DFT results

At the DFT (PBE) level, Ni₃SrO₄ (space group Pm3̄n) shows a total magnetic moment per atom of 0.0 μB/atom.

According to DFT (PBE), Sc2B3C7 (space group Pm) has a total magnetic moment per atom of 0.0 μB/atom.

At the DFT (PBE) level, VCd₂Cl₆ (space group R3̄) shows a total magnetic moment per atom of 0.0 μB/atom.

At the r2SCAN+rVV10 level, AgBaP (space group P6̄m2) shows a total magnetic moment per atom of 0.0 μB/atom.

According to r2SCAN+D4, TiNbO4 (space group C2/m) has a total magnetic moment per atom of 0.0 μB/atom.

At the DFT (r2SCAN) level, Co₄LiSe₄ (space group Pmm2) shows a total magnetic moment per atom of 0.0 μB/atom.

According to r2SCAN+rVV10, clinopyroxene CrNaGe₂O₆ (remark: the magnetic order is undecided) has a total magnetic moment per atom of 0.3 μB/atom.

At the DFT (PBE) level, Ti₅B₂C₄ (space group R3̄m) shows a total magnetic moment per atom of 0.0 μB/atom.